DFT results

HSE06 gives Cr(i) diffusion in cubic BN (space group F-43m) (zinc-blende, q = +2, unpaired electrons: 2) a 3D migration energy barrier Em of 2.33 eV.
PBE0 predicts that Y on Zr's site next to Y on Zr's site in monoclinic ZrO2 (space group P21/c) has a binding energy Eb for Y(Zr)^0 + Y(Zr)^0 → (Y(Zr)–Y(Zr))^0 (positive if bound) of 1.16 eV and a binding energy Eb for Y(Zr)^-1 + Y(Zr)^-1 → (Y(Zr)–Y(Zr))^-2 (positive if bound) of -0.15 eV.
r2SCAN with HSE06 band edges gives substitutional titanium on the niobium site (TiNb) in rhombohedral Ba4Nb2TeO12 (space group R3m) (site 3a at 0 0 0.29) a number of unpaired electrons (q = +1) of 0.00, a number of unpaired electrons (q = 0) of 1 and a number of unpaired electrons (q = -1) of 0.00.
r2SCAN with HSE06 band edges predicts that oxygen on the nitrogen site (ON) in orthorhombic Sr2PO3N (space group Pnma) (remark: further charges may be stable) has an E(+1/-1) - E_VBM of 3.77 eV and an E_CBM - E(+1/-1) of 1.48 eV.
r2SCAN predicts that orthorhombic BaMn3(PO4)3 (010) (space group Imma) (terminated by a half-occupied layer of O over a half-occupied layer of BaPO2, a half-occupied layer of O and MnO2, from the bulk band edges) has an E_vac − E_CBM of 5.3 eV.
r2SCAN+U gives the (110) surface of Ca2V3O8 (space group C2/m) (ending in O over O and CaV, from the bulk band edges) a valence band maximum below the vacuum level of 4.9 eV.
r2SCAN with HSE06 band edges predicts that neodymium on the strontium site (NdSr) in double perovskite Sr2NdTaO6 (in the growth that favours it most) (remark: further charges may be stable) has an energy of formation for net charge +1 with the electron chemical potential at the VBM of -3.83 eV and an energy of formation for net charge 0 with the electron chemical potential at the VBM of 1.08 eV.
r2SCAN predicts that rhombohedral La2MgGeO6 (space group R-3) has a Ge–O nearest-neighbor distance of 1.89 angstrom, a Mg–O nearest-neighbor distance of 2.04 angstrom and a La–O nearest-neighbor distance of 2.44 angstrom.